First-principles data

La4O3 (space group No. 139) was studied in optB88-vdW, where its calculated band gap equals 0.00 eV.
Al6TeSe2S3 (space group No. 156) was studied in r2SCAN+D4, where its hole effective mass (harmonic mean over directions) equals 0.307 m_e.
Within r2SCAN meta-GGA, Sc2FeZn4Ge2 (space group No. 139) (collinear AFM, moments changing sign from one (101) plane to the next) is found to have a ρ_calc of 6.029 g/cm3 and an average nearest-neighbor distance of 2.600 Å.
C16H22Br6F2As2Sn (space group No. 2) was studied in rVV10 (remark: doubtful), where its hole effective mass (harmonic mean over directions) equals 2.933 m_e.
ZrPtS4 (space group No. 10) (-1% uniaxial strain parallel to [001]) was studied in GW (G₀W₀@HSE06), where its calculated band gap equals 1.77 eV.
Y2WMoGe2C (space group Cm) (+3% uniaxial strain along [001]) was studied in r2SCAN meta-GGA, where its volume per atom equals 18.3 Å³ per atom.
Within PET-OMat-S (machine-learned potential), BaLaTi2N5 (space group No. 123) (+1% uniaxial strain parallel to [001]) is found to have a volume per atom of 14.5 Å³ per atom.
PbZrS3 (space group Pm-3m) was studied in DFT (PBEsol) (remark: without LO-TO splitting), where its highest-frequency Γ mode without LO–TO splitting equals 363 cm-1.
Within r2SCAN meta-GGA, FeIr3Ni2 (space group No. 65) is found to have a volume per atom of 12.7 Å³ per atom.
NaLiZnTe2 (space group No. 156) (+1.5% (0001) biaxial strain) was studied in GLLB-SC, where its electron effective mass m* equals 0.14 m_e.
BaMg2Si2O7 (space group No. 15) was studied in PET-MAD-S 1.6 (machine-learned potential) (remark: without LO-TO splitting), where its highest-frequency Γ mode without LO–TO splitting equals 1022 cm-1.
Within PET-OMat-S (machine-learned potential), RuCoNi2Al4 (space group Amm2) is found to have a volume per atom of 12.3 Å³ per atom.
Within HSE06 hybrid DFT, Hg3Zn3S4Se2 (space group No. 156) (+0.75% uniaxial strain parallel to [11-20]) is found to have a calculated minimum direct band gap of 0.711 eV, a strain energy per atom of 0.218 meV/atom and a uniaxial stress (tension positive) of 0.447 GPa.
Within r2SCAN meta-GGA, RuCuAl3 (space group No. 107) is found to have a lattice parameter a of 3.123 Å, a c of 13.87 Å, a ρ_calc of 6.030 g/cm3 and an average nearest-neighbor distance of 2.555 Å.
Within r2SCAN+rVV10, Mo2SSe3 (space group No. 2) is found to have a ΔE vs. Pm order of 0.708 meV/atom.
Within r2SCAN+D3(BJ), C4H4S2 (space group No. 4) (remark: doubtful: two programs disagree under rVV10) is found to have a hole effective mass (harmonic mean over directions) of 3.562 m_e.
LuNi5 (space group No. 191) (+1% uniaxial strain parallel to [0001]) was studied in DFT (PBEsol), where its mean density of states in a window of roughly ±0.2 eV centred on EF equals 1.065 states/eV per atom, its DOS spin polarization near EF equals -19.96 %, its maximum site-projected spin moment equals 0.354 μB, its strain energy per atom equals 1.151 meV/atom and its uniaxial stress (tension positive) equals 2.856 GPa.
Within DFT (PBEsol), Ag3Cu3Sn2 (space group No. 47) is found to have a mean density of states in a window of roughly ±0.2 eV centred on EF of 0.287 states/eV per atom, a shear modulus (VRH average) of 27.76 GPa, a Young's modulus (Voigt–Reuss–Hill average) of 76.90 GPa, a Poisson's ratio νH in the Hill approximation of 0.385, a longitudinal wave speed cL in a polycrystal of 3.909 km s⁻¹ and a vt (polycrystal) of 1.691 km s⁻¹.
ZrPt2SSe5 (space group No. 156) (in the unit cell of VPt2SSe5) was studied in mBEEF, where its mean density of states in a window of roughly ±0.2 eV centred on EF equals 0.137 states/eV per atom.
Within DFT (PBEsol), Hf3TiO8 (space group No. 121) is found to have a volume per atom of 10.8 Å³ per atom.
FeCoPtNi (space group P2/m) was studied in WC, where its mean density of states in a window of roughly ±0.2 eV centred on EF equals 0.871 states/eV per atom, its average electron speed at the Fermi level equals 3.309 10⁵ m/s, its DOS spin polarization near EF equals -53.28 % and its maximum site-projected spin moment equals 2.880 μB.
Mg3Hg2Zn3S8 (space group No. 156) was studied in PET-OMat-S (machine-learned potential), where its shear modulus (VRH average) equals 21.41 GPa, its Young's modulus (Voigt–Reuss–Hill average) equals 57.13 GPa, its stiffness matrix element C11 equals 85.60 GPa, its stiffness matrix element C12 equals 43.46 GPa, its stiffness matrix element C13 equals 39.44 GPa and its stiffness matrix element C33 equals 101.8 GPa.
Pd7Ge (space group No. 225) was studied in PET-OMat-S (machine-learned potential), where its volume per atom equals 15.2 Å³ per atom.
Within r2SCAN meta-GGA, K3Ag2AuAs2 (space group No. 12) is found to have a shortest As–neighbor distance in the first coordination shell of 2.518 Å and a longest As–neighbour distance in the first coordination sphere of 2.557 Å.